HSE06 hybrid DFT gives lanthanum diffusing interstitially in bulk 2H-WS2 (space group P63/mmc, no. 194) (triply positive) (remark: r2SCAN's barrier changed by -0.44 eV from the smaller supercell to the larger, so it may not be converged in the cell's size) a migration energy barrier E_m parallel to the (0 0 1) plane of 1.87 eV. HSE06 hybrid DFT predicts that B vacancy in cubic BAs (space group F-43m) (remark: at or just beyond a band edge in HSE06) has a donor level (1+/0) above E_v of -0.03 eV and a donor level (1+/0) below E_c of 1.86 eV. r2SCAN+rVV10 gives GdYCBr2 (space group P3m1) a nearest-neighbour Y–C distance of 2.55 Å, a nearest-neighbour Gd–C distance of 2.56 Å, a nearest-neighbour Y–Br distance of 2.89 Å and a nearest-neighbour Gd–Br distance of 2.92 Å. r2SCAN meta-GGA gives the H_i–Va_Ga center in InGaZnO4 (space group P2/m, no. 10) (compositionally ordered alloy) (remark: v_Ga can rearrange into a lower defect) an E_bind for (Va_Ga-H_i) (q = -2) formed from Va_Ga (q = -3) + H_i (q = +1) (energy released on pairing) of 2.72 eV. HSE06 hybrid DFT predicts that La on Ba's site in BaZn3Sn4O12 (space group Im-3) has a donor level (1+/0) above E_v of 2.95 eV and a donor level (1+/0) below E_c of 0.00 eV. r2SCAN meta-GGA gives the Ag5SiO4(010) surface (space group Pnnm, no. 58) (top layer O, then 2 O, from the bulk band edges) an E_vac − E_VBM of 5.89 eV. HSE06 hybrid DFT predicts that AgSb2F12 (space group P-1, no. 2) has a calculated E_g (1L) of 3.08 eV. r2SCAN meta-GGA gives the Ti3CrC2As2(10-12) surface (space group P3m1, no. 156) (top layer a half-occupied layer of C, then Cr) a work function φ of 4.65 eV.